Computed values

Calculations on ScPtSb (F-43m) (lattice fixed to that of ScNiSb) with GW (G₀W₀@PBEsol) yield a computed direct gap Eg,dir of 2.118 eV.